Computed values

Task: estimate the DFT (r2SCAN) result for B6Ir11Mg6 in Pmmm, #47.
Answer: plasma frequency 3.42 eV, rms band velocity at the Fermi level 5.90 ×10⁵ m/s, product of resistivity and mean free path 26.5 ×10⁻¹⁶ Ω m², plasma frequency along the direction where it is lowest 2.53 eV, ħω_p (max) 4.02 eV and electrical resistivity times electron mean free path (ρ·λ) for transport along the best axis 20.8 ×10⁻¹⁶ Ω m²

Q: What does r²SCAN+rVV10 give for C7H7ClCoN2O4 in C2/c, #15?
A: The hole effective mass m_h* at 2° from [001] is 7.0 m_e.

Q: What does DFT (r2SCAN) give for Ge2Pd8Sb in C2/m, #12?
A: The formation energy per atom is -0.45 eV per atom.

Task: estimate the DFT (r2SCAN) result for Pt7Si2Sr3 in R-3m, #166.
Answer: interband contribution to ε_2 at 0.5 eV 57, interband contribution to ε_2 at 0.75 eV 43, interband contribution to ε_2 at 1 eV 40, interband contribution to ε_2 at 1.25 eV 38, interband contribution to ε_2 at 1.5 eV 25 and interband contribution to ε_2 at 2 eV 11

Task: estimate the r²SCAN+U result for NiPt2F8 in C2/m.
Answer: calculated band-gap energy 1.15 eV

Task: estimate the r²SCAN+U result for Cl6K2NpRb in P21/c, #14.
Answer: energy above hull (E_hull) 38 meV per atom and mass per unit volume 3.03 g/cm³

Task: estimate the DFT (r2SCAN) result for LaNi4Sn2 in I4/mcm, #140 (remark: metallic, and in good metals electrons carry most of the heat).
Answer: Pugh's ductility index (B/G) 3.42, speed of longitudinal sound waves 4.52 km s⁻¹, S-wave velocity V_S 2.07 km s⁻¹, Debye sound velocity v_D 2.33 km s⁻¹, characteristic Debye temperature Θ 272 K and minimum lattice thermal conductivity κ_min 0.74 W/(m·K)

Task: estimate the r²SCAN+U result for CrF6Pd in P-1, #2.
Answer: V_zz at the Cr nucleus -4.71 ×10²¹ V/m², η_Q(Cr) 0.12, magnitude of C_Q(Cr) 17.1 MHz and highest NQR transition frequency for Cr 8.57 MHz

Task: estimate the r²SCAN shifted to the HSE06 gap + SOC result for uranyl selenate in P21/c, #14.
Answer: static refractive index n(0) 1.82, optical permittivity ε_opt 3.33, refractive index at 589 nm 1.86, static electronic birefringence 0.054, Δn(589 nm) 0.042 and V_d 29

Q: What does DFT (r2SCAN) give for GeHfNb2 in Cmcm, #63?
A: The shear modulus μ is 63.7 GPa, the elastic modulus (E) is 169 GPa, the Poisson's ratio ν is 0.33, the mass per unit volume is 9.95 g/cm³, the bulk modulus −V(∂P/∂V) is 160 GPa and the A_U is 1.8.

Q: What does r²SCAN+rVV10 give for In2K3Sb3 in Cmcm, #63?
A: The average QTAIM charge of K is 0.76 e, the average QTAIM charge of In is 0.33 e and the average QTAIM charge of Sb is -0.98 e.

Task: estimate the DFT (r2SCAN) result for CsCu3Gd2S5 in Cmcm, #63.
Answer: magnetic moment per atom 0.00 μ_B/atom

Task: estimate the DFT (r2SCAN) result for Co2NbRu in P4/mmm, #123.
Answer: ħω_p (intraband, unscreened) 5.41 eV, smallest principal value of unscreened ħω_p 4.85 eV, ħω of the lowest plasmon 9.59 eV, solar absorptance of an opaque sample 36 %, daylight transmission at 10 nm thickness 12 % and width of the hyperbolic region 0.00 eV

Task: estimate the DFT (r2SCAN) result for CaHf2N3 in Immm, #71.
Answer: average volume per atom 14.0 Å³ per atom

Q: What does r²SCAN+rVV10 give for I7KNa2Sn2 in Imm2, #44?
A: The formation energy per atom is -0.99 eV per atom.

Q: What does DFT (r2SCAN) give for TiVW2 in F-43m, #216?
A: The closest Ti–V contact distance is 2.72 Å, the closest V–W contact distance is 2.72 Å and the NN W–W separation is 2.72 Å.